Q: What does r²SCAN give for Y2ScCu3 [No. 123]?
A: The wavelength of the reflectance dip is 420 nm and the reflectance at the dip is 30 %.